First-principles data

When B₅CaO₁₀Tl (100) (P2₁/c, monoclinic) (on: anion) is calculated with r²SCAN, the adsorption energy of atomic hydrogen on a surface anion is -1.54 eV. When Al₃CuO₁₀Si₂ (001) (Pca2₁, orthorhombic) (on: anion) is calculated with r²SCAN, the adsorption energy of atomic hydrogen on a surface anion is -2.03 eV.